First-principles data

α-cristobalite SiO2(101) with 4.9 single silanols per nm², reaction O-Mo(NtBu)2(NMe2)* + H2O → O-Mo(NtBu)2(OH)* + HNMe2 (co-reactant's ligand exchange; following O-H* + Mo(NtBu)2(NMe2)2 → O-Mo(NtBu)2(NMe2)* + HNMe2; the grafted Mo is bonded to one O of the surface), 1.63 nm² cell
functional: r2SCAN+rVV10
remark: this method missed its lab check on barriers
barrier height referenced to the adsorbed state: 0.44 eV
energy of the transition state above the separated reactants: -0.31 eV
E_a,rev (from adsorbed products): 0.51 eV
overall reaction barrier, maximum energy rise from any state to a subsequent state, including product desorption: 0.85 eV